Calculated properties

We ran LAK on r2SCAN geometries on an O atom (bonded to 2 In and 1 Ga; 3.16 Å from the defect) at an O vacancy (charge +2; the missing O was bonded to 1 In and 2 Ga; nearest metals Ga at 1.7 Å, In at 2.4 Å, Ga at 2.9 Å, Ga at 3.0 Å and In at 3.4 Å) in amorphous oxide with a metal composition of In:Ga:Zn = 3:2:1 (remark: such values missed their lab check; a learned potential made the glass; includes a lasting rearrangement of the glass) and found that its ¹⁷O quadrupole coupling C_Q (eQV_zz/h) is 4.31 MHz.

We ran r2SCAN + T-matrix and Boltzmann transport on B on P's site in zinc-blende InP (F-43m) (neutral, 2 unpaired electrons, 1e20 defects/cm³) (remark: this method missed its lab check; leaves out scattering by the defect's spin or reorientation; rough, as its electronic state depends on the k-points; sensitive to a small gap between the defect's levels) and found that its κL (300 K, defect mass perturbation only) is 60.2 W/mK and its lattice thermal conductivity at 300 K with defect scattering from force-constant changes only is 16.9 W/mK.

We ran TASK on r2SCAN geometries on GaP (F-43m) at 6.25% Te occupancy of the P site (1.5×10²¹ Te atoms per cm³) (periodic neutral impurities, r2SCAN lattice of the undoped host, spin-orbit coupling neglected) (remark: the same calculation in HSE06 missed its lab check; the sampled k-points may miss some valleys) and found that its optical effective mass of the undoped host with the same number of electrons added in a jellium background is 0.395 m0 and its Drude plasma frequency of the pristine host with the same electron concentration and a uniform compensating background is 2.32 eV.

When an O atom (bonded to 2 In and 2 Zn; 3.81 Å from the defect) at interstitial H (charge -1; as H on metal; nearest metals Zn at 1.6 Å, Zn at 1.8 Å, Zn at 2.5 Å, In at 2.9 Å and Zn at 3.3 Å) in amorphous oxide of In and Zn in the atomic ratio 1:2 is calculated with r2SCAN (remark: not checked against measurements; a learned potential made the glass; usually not the lowest form at this charge; without the cell's charged background, about 0.2 eV higher per unit of positive charge; with the core hole its sign may differ), the initial-state ΔBE(O 1s) vs. the O mean in the defect-free film is 0.01 eV and the initial-state oxygen 1s core-electron binding energy minus that of the same atom without the defect is 0.07 eV.

When the reaction S(g) → S(surface) on initially clean, unterminated 4H-SiC(11-20) after adsorbing 14.9 nm⁻² of S (1.07 nm^2 surface supercell) is calculated with rev-vdW-DF2//r2SCAN+rVV10 (remark: r2SCAN+rVV10 missed its lab check on metals; a rebuilt layer, which a real surface needn't reach), the mean reaction energy between zero coverage and this coverage is -3.85 eV.

When gaseous WO2Me2 (name: dimethyldioxotungsten) is calculated with G0W0@ωB97X-D3(BJ)//ωB97X-D3(BJ) (remark: not checked against measurements), the electron binding energy of occupied level 7, numbered downward from the highest with degenerate levels taken together is 14.1 eV, the electron binding energy of occupied level 8, numbered downward from the highest with degenerate levels taken together is 14.7 eV, the electron binding energy of occupied level 9, numbered downward from the highest with degenerate levels taken together is 15.1 eV, the electron binding energy of occupied level 10, numbered downward from the highest with degenerate levels taken together is 22.8 eV and the electron binding energy of occupied level 11, numbered downward from the highest with degenerate levels taken together is 28.0 eV.

When a wurtzite Al0.67Sc0.33N(0001) film sandwiched between Ti-terminated TiN(111) electrodes under short-circuit conditions (8 cation planes thick, ordered alloy with zigzag chains of the rarer cation, rock-salt TiN strained to fit the film, single domain, with Si in place of all the outermost cations at its top interface, polarized toward the top interface) is calculated with r2SCAN+rVV10 (remark: not checked against measurements; the electrode is strained by up to 5.6%), the Pz(mid-film structure) − Pz(layered hexagonal) at zero field is 113.4 μC/cm², the mid-film electric displacement is 117.0 μC/cm² and the out-of-plane strain at the film center relative to bulk with the same in-plane lattice parameters is 0.4 %.

When Be on Ga's site next to Mg on Ga's site in wurtzite GaN (P63mc) (charge -1, spin 1/2, about C1 symmetry, nucleus: Ga with 4 N at 1.93 to 1.97 Å, 1.97 Å from the atom with the most spin) is calculated with r2SCAN on HSE06 geometries, the e²qQ/h for ⁶⁹Ga is 5.86 MHz and the integrated spin magnetization in the atom's Voronoi volume is -0.006 electrons.

When the etch step *TaO + *F → TaOF(g) (the Ta is an adatom, and takes F from the terrace) on Ta(110) with 3.3 F per nm² on its terrace (1.23 nm² cell) is calculated with transition-state theory on rev-vdW-DF2//r2SCAN+rVV10 (remark: not checked against measurements; a higher saddle may lie on the way; the products lie above the transition state), the decimal logarithm of the rate constant for surmounting the barrier (s⁻¹) at T = 25 °C is 4.2, the decimal logarithm of the rate constant for surmounting the barrier (s⁻¹) at T = 250 °C is 7.8 and the decimal logarithm of the rate constant for surmounting the barrier (s⁻¹) at T = 600 °C is 9.8.

When the band of the antisymmetric C-H stretch of CH3 bonded to N (the higher in wavenumber of 2 such; 4 modes per cell) at the reacting site after the step O-SiMe3* + SiH(NMe2)3 → O-SiH(NMe2)2* + SiMe3(NMe2) (earlier: SiMe3(NMe2) binds at O-H and loses NMe2 as HNMe2) on hydroxylated (101) face of α-cristobalite SiO2 with 4.9 OH nm⁻² present as single silanols (supercell cross-section 1.6 nm²) is calculated with rev-vdW-DF2 (remark: the product may have lower forms), the average length of the bonds undergoing the stretching vibration is 1.101 Å.

We ran r2SCAN + T-matrix on a substitutional Ta impurity at the B site (Ta_{B}) in c-BP (uncharged, 2 unpaired e⁻) (remark: not checked against measurements; leaves out scattering by the defect's spin or reorientation) and found that its lowest resonance frequency in phonon scattering from the phase shifts, including broad resonances is 2.6 THz.

When an O atom (bonded to W, and to Ti of the surface) of intact adsorbed WOCl4 on clean TiN(100) (surface concentration Γ = 0.86 nm⁻²) is calculated with r2SCAN on r2SCAN+rVV10 geometries, the net Bader charge of the oxygen atom in the ground state is -0.99 e, the Bader atomic charge q(O) in the core-hole final state, hole charge counted is -0.70 e and the increase in the adsorbate's Bader electron population with the core hole (an overestimate of the charge transfer) is 0.90.

When one Kr atom in HfAl2O5 in non-crystalline form (most favorable site in one cell, center to nearest glass atom 0.72 Å before insertion, shortest contact after insertion 2.63 Å for Kr–O) is calculated with r2SCAN on r2SCAN+rVV10 geometries (remark: not checked against measurements; a learned potential made the glass; bonds of the glass change; counted from a lower form of the glass), the incorporation energy relative to the isolated gas species (negative if bound) is 2.96 eV.

We ran r2SCAN+rVV10 on one triplet O2 molecule in MgAl2O4 in non-crystalline form (at one cell's bottleneck, in a ring of 5 Al and 5 O atoms, centred 1.21 Å from the nearest atom of the undisturbed glass, closest contact O to Al 2.15 Å) (remark: not checked against measurements; a learned potential made the glass; bonds of the glass change; the search can miss sites where the gas takes an electron or reacts; for the intact gas, which may also react with the glass; the gas is partly an ion, which semilocal DFT favours; a lower path may be missing) and found that its gas permeation barrier, taken as the maximum insertion energy along the easiest path through the glass with respect to the free gas is 3.05 eV, its percolation barrier for diffusion through the glass, measured from the deepest site is 2.78 eV and its ΔE_ZPE for the barrier to permeation is 0.05 eV.

When V_Ga near the HfO2/(0001)-oriented GaN interface (GaN (0001) Ga-face against HfO2, interface 1, 6.1 Å into GaN, site bonded to 4 N) is calculated with TASK (remark: one site in one model; the defect moves or rebonds away from this site; the same calculation in HSE06 missed its lab check), the ε(+3/0) − E_VBM, GaN is 0.24 eV.

When Pd on Au's site in AuAl2 (Fm-3m) (rich limits set by the pure elements or spontaneous vacancies, ignoring other compounds) is calculated with optB86b-vdW on r2SCAN geometries (remark: not checked against measurements), the Pd impurity formation energy in the Au-rich limit, referenced to bulk Pd is -0.63 eV and the Pd impurity formation energy in the Al-rich limit, referenced to bulk Pd is -1.95 eV.

When antipolar o-Hf0.75Zr0.25O2 (Pbca) with 3.12% Ba cation substitution compensated by 1.56% vacancies on the O sublattice (stress-free, Hf23Zr8BaO63 SQS supercell, one configuration) is calculated with r2SCAN+rVV10 (remark: not checked against measurements), the relative energy (polar Pca2_1 phase = 0) is -20.2 meV per formula unit.

We ran DD-PBE0 on HSE06 geometries on the vacancy–Mg complex (v_{B}–Mg_{B}) in cubic BN (#216) (charge -1, spin 1/2, about C1 symmetry, nucleus: N with 3 B at 1.51 to 1.53 Å, with the most spin) (remark: the ground state is unsure) and found that its isotropic hyperfine parameter A_iso of ¹⁴N is 43.1 MHz, its ¹⁴N anisotropic hyperfine constant b (A∥ = a + 2b) is 31.8 MHz, its ¹⁴N nuclear quadrupole coupling constant is 2.11 MHz and its integrated spin magnetization in the atom's Voronoi volume is 0.593 electrons.

We ran HSE06-D3(BJ)//r2SCAN+rVV10 on the reaction Zn(C2H5)2(g) → ZnC2H5* + C2H5* (dissociative adsorption; ZnC2H5 goes to the P atom and C2H5 to the Ga atom) at two bonded surface atoms (bare Ga and bare P) on bare GaP (110) surface (slab area 1.25 nm² per cell) (remark: its k-points omit Γ, so the gap may be too wide) and found that its theoretical energy gap of the unreacted thin slab including surface states is 2.34 eV, its vacuum-aligned highest occupied eigenvalue of the initial slab is -6.03 eV, its E_LUMO of the slab vs. vacuum (before the step) is -3.69 eV and its theoretical final-state thin-slab band gap (products adsorbed, surface states included) is 2.38 eV.

When Be-doped polar orthorhombic Hf0.5Zr0.5O2 (Pca2₁) with Be on 3.12% of cation sites and charge-compensating vacancies on 1.56% of O sites (film orientation (111), biaxial strain 0%, one Zr16Hf15BeO63 SQS, switching path: uniform, via tetragonal) is calculated with HSE06 on r2SCAN+rVV10 geometries (remark: not checked against measurements; the tetragonal structure is distorted), the ferroelectric switching energy barrier is 43.8 meV per formula unit.

We ran r2SCAN on Zn_Hf point defect close to the interface of amorphous HfO2 on amorphous In3GaZn2O8 (2.0 Å into amorphous HfO2 from interface 1, site bonded to 8 O, EF at the VBM of amorphous In3GaZn2O8, vs hcp Zn and hcp Hf) (remark: one site in one model; not checked against measurements) and found that its formation energy (q = +1) is 8.97 eV.

When the reaction Ru(acac)2(CO)2* → Ru(CH3C(O)CHC(CH2)O)(acac)(CO)2* + H* on Ru(0001) precovered with 12.6 Si per nm² (1.59 nm² cell, acac: acetylacetonate) is calculated with rev-vdW-DF2 (remark: this method missed its lab check on clean surfaces' barriers; the layer has a lower arrangement that the search missed; the search may have missed a lower arrangement of the layer; DFT didn't follow the whole path), the TS energy vs. gas-phase reactant is -0.28 eV.

We ran r2SCAN on C bound to the Ta vacancy in hexagonal N6Ta5 (#193) (the lowest of the inequivalent Ta sites, C next to 1 N, host N/Ta displaced off the lattice sites, including the vacancy's formation, C taken from CH4 with release of H2, removed Ta referred to the pure element) (remark: not checked against measurements; the real crystal is probably full of vacancies, unlike this ideal one; a site further from the vacancy may bind it more) and found that its E_sol (no ZPE) is 5.14 eV and its E_sol (with ZPE) is 4.62 eV.

When the vacancy–W complex (v_{Hf}–W_{Hf}) in monoclinic HfO2 (#14) (total spin moment of 1 μB in the +1 charge state and 0 μB in the 0 charge state, with a metastable structure in the 0 charge state) is calculated with HISS (remark: one charge is never the lowest (negative U); such barriers missed their lab check, and real ones can be far lower), the classical barrier for electron capture at charge state +1 (configuration-coordinate diagram) is 1.12 eV and the Marcus barrier for electron capture in charge state +1 is 0.94 eV.

We ran HSE06 on r2SCAN geometries on a Zn atom (bonded to 4 O; 3.56 Å from the defect) at an O vacancy holding two H (charge 0; as two H on metals; the missing O was bonded to 1 Ga and 3 Zn; nearest metals Ga at 1.6 Å, Zn at 2.1 Å, Zn at 2.2 Å, Zn at 3.0 Å and Zn at 3.5 Å) in amorphous oxide of Ga and Zn in the atomic ratio 1:5 (remark: such values missed their lab check; a learned potential made the glass; includes a lasting rearrangement of the glass) and found that its C_Q(⁶⁷Zn) is 17.5 MHz.

We ran LAK with a full core hole on r2SCAN geometries on an O atom (neighbours Ga at 1.82 Å (which has 4 O), In at 2.12 Å (6 O), In at 2.15 Å (6 O)) in amorphous oxide of In and Ga in the atomic ratio 1:2 (defect-free, melt-quenched sample 6, broadened by 1 eV, energy scale aligned to the experimental peak of ZnO) (remark: not checked against measurements; a learned potential made the glass) and found that its O K-edge XAS peak cross-section (1st of 4 peaks) is 1.05 Mb, its σ_peak (O K-edge, 2nd of 4 peaks) is 0.90 Mb, its O K-edge XAS peak height (absolute cross section, 3rd of 4 peaks) is 0.63 Mb and its O K-edge absorption cross section at the 4th of 4 peaks is 0.46 Mb.

When an O atom (bonded to 2 In and 1 Zn at 1.95 to 2.13 Å) in amorphous oxide with a metal composition of In:Ga:Zn = 2:1:2 (quenched structure 7, no defects) is calculated with r2SCAN (remark: such values missed their lab check; a learned potential made the glass), the ¹⁷O quadrupole coupling C_Q (eQV_zz/h) is 3.40 MHz and the ηQ is 0.74.

We ran RPBE//r2SCAN+rVV10 on the reaction NH3(g) → N(surface) + 3/2 H2(g) on N-covered Rh(111) at a coverage of 16.1 N atoms/nm², starting from the clean surface (0.75 nm^2 surface supercell) (remark: r2SCAN+rVV10 missed its lab check; a rebuilt layer, which a real surface needn't reach; r2SCAN+rVV10's magnetism here may be an artefact) and found that its mean reaction energy between zero coverage and this coverage is 1.72 eV.

We ran PBEsol + non-self-consistent spin-orbit coupling on rescaled r2SCAN geometries on a free-standing [100] NW (diameter 1.17 nm) of orthorhombic PtSi (#62) (40 atoms/cell, cell formula Pt20Si20, 300 K, I ∥ wire axis) (remark: not checked against measurements; partly reconstructed from the ideal cut) and found that its conductance in the ballistic limit (Fermi energy shifted by -0.2 eV) is 4.55 G₀, its conductance in the ballistic limit (Fermi energy shifted by -0.1 eV) is 3.77 G₀, its conductance in the ballistic limit (Fermi energy shifted by +0.1 eV) is 4.15 G₀ and its conductance in the ballistic limit (Fermi energy shifted by +0.2 eV) is 3.96 G₀.

When the reaction Mg-O + NH3 → Mg-NH2 + H-O of one molecule with one Mg-O bond in CaMgSi2O6 in non-crystalline form (at one 1.96 Å bond picked as typical, with the attacked Mg bonded to 4 O, and the leaving O to 1 Si, 1 Mg and 1 Ca at angles of 104° and 127° to the bond, before the molecule comes) is calculated with r2SCAN+rVV10 (remark: a learned potential made the glass), the Bader atomic charge Q of the attacked magnesium centre is 1.68 e and the partial charge (Bader) on the leaving O is -1.61 e.

We ran r2SCAN+rVV10 on rev-vdW-DF2 geometries on an ordered monolayer of the phosphonic acid C6H6F9O3P (R-PO(OH)2 → RPO3H* + H*, R = 1H,1H,2H,2H-perfluorohexyl, H* on a surface anion) on bare anatase TiO2(101) (3.45 molecules per nm², 2 per cell) (remark: this kind of calculation missed its lab check; such changes were mostly too negative) and found that its vacuum level shift ΔE_vac on coating, excluding band bending is 0.51 eV.

We ran r2SCAN on an O atom (bonded to 3 In; to 4 In without the defect; 2.60 Å from the defect) at two interstitial H from a split H2 (charge 0; as one H on metal and a hydroxyl; the metals nearest to either H are In at 1.7 Å, In at 2.7 Å, In at 2.8 Å, In at 2.9 Å and In at 3.2 Å) in am-In2O3 (remark: not checked against measurements; a learned potential made the glass; includes a lasting rearrangement of the glass; with the core hole its sign may differ) and found that its initial-state ΔBE(O 1s) vs. the O mean in the defect-free film is -0.16 eV and its initial-state oxygen 1s core-electron binding energy minus that of the same atom without the defect is -0.21 eV.